crystal	symmetry	system	functional	result
monoclinic silver cadmium indium sulfide AgCdInS3	Cm, monoclinic	-	HSE06+D3	atomic volume 24.0 A^3/atom
orthorhombic gallium tantalum oxide GaTaO4	Pnc2, orthorhombic	-	r2SCAN	atomic volume 10.7 A^3/atom
tetragonal Ga2SiS	I-42d, tetragonal	B replacing Si (BSi)	the study of a defect (r²SCAN, against HSE06's band edges)	E_f(defect) at EF = (EV + EC)/2 for the most favorable chemical potentials 0.62 eV
orthorhombic NaMoO2(AsO4)	Pna21, orthorhombic	-	r2SCAN	net magnetic moment μ 0.00 μB per atom
tetragonal lithium manganese zirconium oxide Li2MnZrO4	I-4m2, tetragonal	-	r²SCAN+U	net magnetic moment μ 0.00 μB per atom
tetragonal strontium ruthenium gallium carbide SrRu2Ga2C	P4/mmm, tetragonal	-	r2SCAN	ΔEf -0.35 eV/atom
monoclinic Na3Mg2SbS6	C2/m, monoclinic	-	HSE06	computed band gap 2.01 eV
tetragonal La-Hf-Co-Ir compound La8Hf15CoIr16	P-4m2, tetragonal	-	r2SCAN	shear modulus 27 GPa; elastic modulus 76 GPa